{"compound": "borosilicate glass with an atomic ratio B:Si = 4:15 (modeled as Si30B8O72)", "system": "one HF molecule, at one cell's bottleneck, in a ring of 6 Si, 1 B and 7 O atoms, centred 2.13 Å from the nearest atom of the undisturbed glass, closest contact H to O 1.59 Å, at the transition state", "method": "r2SCAN+rVV10", "remark": "the glass is a bond-switching model; one of the path's saddles is unconfirmed, so the barrier may be too low", "harmonic wavenumber of the guest with the glass held still (highest mode) [cm-1]": 3520, "harmonic wavenumber of the guest with the glass held still (2nd highest mode) [cm-1]": 790, "harmonic wavenumber of the guest with the glass held still (3rd highest mode) [cm-1]": 660, "harmonic wavenumber of the guest with the glass held still (4th highest mode) [cm-1]": 270, "harmonic wavenumber of the guest with the glass held still (5th highest mode) [cm-1]": 180}